Computed values

According to r²SCAN, Ge1 O4 V1 (110) (I4<sub>1</sub>md) (6.6 Å film) has a conduction band minimum below the vacuum level of 5.70 eV.
At the HISS level, Ta7Mo (Pmmm) shows a DOS within ~0.4 eV of E<sub>F</sub> of 0.871 states/eV per atom.
At the TASK level, CoNiCu2 (P3m1) shows a DOS within ~0.4 eV of E<sub>F</sub> of 0.626 states/eV per atom, a spin polarization near the Fermi level of -53.83 % and a highest spin magnetic moment among all atomic sites of 1.862 μB.
At the r2SCAN+rVV10 level, the (100) surface of In2GaP2Sb (I-4m2) (8.4 Å film) shows a conduction band minimum below the vacuum level of 3.98 eV.
At the GGA-PBEsol level, Fe6 Ge1 Mn3 Si2 (Immm) shows a ρ of 8.137 g/cm3, an average distance from each atom to its closest neighbor of 2.382 Å, a unit-cell parameter a of 3.921 Å, a b lattice parameter of 5.564 Å, a c-axis lattice parameter of 11.76 Å and a mean separation ⟨d⟩ between silicon and its 8 closest neighbors of 2.388 Å.
According to r2SCAN+rVV10, Ir1 Ni3 (P4/mmm) has a DOS within ~0.2 eV of E<sub>F</sub> of 1.233 states/eV per atom, an average v<sub>F</sub> of 2.943 10⁵ m/s, a spin polarization near the Fermi level of -45.95 % and a highest spin magnetic moment among all atomic sites of 0.821 μB.
According to r2SCAN+D4, La1 Si2 Sr1 Zn2 (11-20) (P-3m1) (4.2 Å film) has a DOS within ~0.2 eV of E<sub>F</sub> of 0.985 states/eV per atom.
At the HSE03 level, Fe1 Ga2 Y8 (100) (C2/m) (8.5 Å film) shows a calculated bandgap of 0.00 eV.
According to HSE, W substituting for Cu in Cu2ZnSnSe4 (I-42m) (1 in 8) (remark: doubtful: it includes the strain energy of another functional's geometry) has a substitution energy of 4.14 eV.
At the OFR2 level, Al3 Ru4 W1 (I4/mmm) shows a DOS within ~0.4 eV of E<sub>F</sub> of 0.376 states/eV per atom.
According to GGA-PBEsol, In1 P1 (100) (P4<sub>2</sub>/mnm) (14.3 Å film) has a calculated bandgap of 1.04 eV. In the lab, bulk In1 P1 (sphalerite, F-43m) shows a band gap of 1.35 eV (at Γ).
According to r2SCAN+rVV10, Ca1 Cu3 O12 Si4 (Im-3) has an effective mass of electrons of 7.72 m0.